DFT results

Crystal	Space group	System	Method	Result
intermetallic ZrMo₄	I4/m, No. 87	(100) surface, 14.3 Å film	r²SCAN	DOS within ~0.2 eV of E_F 0.759 states/eV per atom
intermetallic Co₄PdPt₄Ni₄	I4/m, No. 87	-	PET-OMat-S (machine-learned potential)	C44 113.4 GPa; highest Γ-point phonon frequency of the simulation cell 242.9 cm^-1; energy relative to the composition-weighted average of Co₄Pt₅Ni₄ and Co₄Pd₅Ni₄ in their I4/m forms -12.96 meV per atom; Poisson's ratio (Voigt–Reuss–Hill average) 0.307; longitudinal sound speed in the polycrystalline material 4.673 km/s; aggregate shear-wave velocity V_S 2.468 km/s